Computed values

transition-state theory on optB88-vdW//r2SCAN+rVV10 gives RuO4 adsorbed on a full inhibitor layer of butylphosphonic acid (bound by BuPO3H2 + OH* → PC4H10O3* + H2O; 3.4 per nm²) on a-SiO2 with a surface OH coverage of 4.1 per nm² (lateral cell area 1.45 nm², under 10 Pa of gas) (remark: not checked against measurements; one patch of a glass that a learned potential made; the slab has a lower form; with estimated vibrations) a log10 of the equilibrium fractional coverage by the intact molecule at 250 °C, ignoring reactions of -6.2.